{"formula": "BeCu2Cl4", "sg": "I-42m, tetragonal", "case": "at 4 GPa", "xc": "r²SCAN", "lowest zone-center optical phonon frequency (negative if imaginary) [1/cm]": 58.09}
{"formula": "Nb5TiCN5", "sg": "P3m1, trigonal", "xc": "PBEsol", "bulk modulus B [GPa]": 316}